formula; space group; system; method; result
rhombohedral Au₂Ag₃; No. 166; -; r²SCAN; electronic DOS in a window of about ±0.2 eV centered on the Fermi energy 0.260 states/eV per atom
monoclinic PbGe₂Te₃; No. 8; +2% biaxial strain parallel to (001), zero out-of-plane strain; GGA-PBEsol; lowest zone-centre optic mode frequency (negative when imaginary) 36.16 cm-1